{"compound": "tetragonal B2 Ba2 Ir1 N2 Pd1", "space_group": "P-4m2, #115", "method": "r²SCAN", "D_calc [g/cc]": 8.04, "energy relative to the most stable decomposition products [meV/atom]": 133, "cohesive energy of the solid [eV per atom]": 5.47, "density of states at the Fermi level [per eV per atom]": 0.11}
{"compound": "tetragonal Ba1 Ge1 Ir1", "space_group": "P4/nmm, #129", "method": "r²SCAN", "D_calc [g/cc]": 7.68, "energy relative to the most stable decomposition products [meV/atom]": -37, "cohesive energy of the solid [eV per atom]": 5.03, "density of states at the Fermi level [per eV per atom]": 0.49}
{"compound": "hexagonal F1 N1 Sc2", "space_group": "P63/mmc, #194", "method": "r²SCAN", "D_calc [g/cc]": 4.09, "energy relative to the most stable decomposition products [meV/atom]": 244, "cohesive energy of the solid [eV per atom]": 5.71, "density of states at the Fermi level [per eV per atom]": 0.20}
{"compound": "cubic Pd20 Si6 Y3", "space_group": "Fm-3m, #225", "method": "r²SCAN", "D_calc [g/cc]": 9.34, "energy relative to the most stable decomposition products [meV/atom]": -36, "cohesive energy of the solid [eV per atom]": 5.05, "density of states at the Fermi level [per eV per atom]": 0.37}
{"compound": "orthorhombic CaHfO3", "space_group": "Pnma", "method": "r2SCAN+rVV10", "D_calc [g/cc]": 7.03, "energy relative to the most stable decomposition products [meV/atom]": -38, "cohesive energy of the solid [eV per atom]": 7.20}
{"compound": "orthorhombic O7 Pb3 Ti2", "space_group": "Pmm2, #25", "method": "r2SCAN+rVV10", "D_calc [g/cc]": 8.22, "energy relative to the most stable decomposition products [meV/atom]": 7, "cohesive energy of the solid [eV per atom]": 5.63}
{"compound": "Zr3Ta2Ga3C", "space_group": "P63/mcm", "method": "PBEsol", "D_calc [g/cc]": 9.60, "energy relative to the most stable decomposition products [meV/atom]": 46, "density of states at the Fermi level [per eV per atom]": 0.65}
{"compound": "tetragonal Ge1 In2 N4 Zn1", "space_group": "I-42m, #121", "method": "r2SCAN+rVV10", "D_calc [g/cc]": 6.62, "energy relative to the most stable decomposition products [meV/atom]": 45, "cohesive energy of the solid [eV per atom]": 4.01}
{"compound": "orthorhombic Ba3 Ge1 O1", "space_group": "Pnma, #62", "method": "r²SCAN", "D_calc [g/cc]": 5.35, "energy relative to the most stable decomposition products [meV/atom]": -29, "cohesive energy of the solid [eV per atom]": 4.08}
{"compound": "Ta4AgSe2", "space_group": "P-4m2", "method": "r2SCAN+rVV10", "D_calc [g/cc]": 12.12, "cohesive energy of the solid [eV per atom]": 6.26, "density of states at the Fermi level [per eV per atom]": 0.508}
{"compound": "TiCd3", "space_group": "P-6m2", "method": "r2SCAN+rVV10", "D_calc [g/cc]": 8.07, "cohesive energy of the solid [eV per atom]": 2.21, "density of states at the Fermi level [per eV per atom]": 0.412}
{"compound": "ThFeP", "space_group": "P63/mmc", "method": "r²SCAN", "D_calc [g/cc]": 9.36, "energy relative to the most stable decomposition products [meV/atom]": 268, "cohesive energy of the solid [eV per atom]": 5.55, "density of states at the Fermi level [per eV per atom]": 0.79}
{"compound": "monoclinic Ga1 Li1 Mg2 Te4", "space_group": "Pc, #7", "method": "r2SCAN+rVV10", "D_calc [g/cc]": 4.20, "cohesive energy of the solid [eV per atom]": 3.15}
{"compound": "trigonal O1 Sc3", "space_group": "P-3m1, #164", "method": "r²SCAN", "D_calc [g/cc]": 3.08, "energy relative to the most stable decomposition products [meV/atom]": 70, "cohesive energy of the solid [eV per atom]": 5.27, "density of states at the Fermi level [per eV per atom]": 0.41}
{"compound": "rhombohedral Al10 Gd12 Mg3 O48 Si6", "space_group": "R-3, #148", "method": "r²SCAN", "D_calc [g/cc]": 5.89, "energy relative to the most stable decomposition products [meV/atom]": 26, "cohesive energy of the solid [eV per atom]": 6.64}
{"compound": "Ba2La2Zn13", "space_group": "I4/mmm", "method": "r2SCAN+rVV10", "D_calc [g/cc]": 6.33, "energy relative to the most stable decomposition products [meV/atom]": 36, "cohesive energy of the solid [eV per atom]": 2.32, "density of states at the Fermi level [per eV per atom]": 0.65}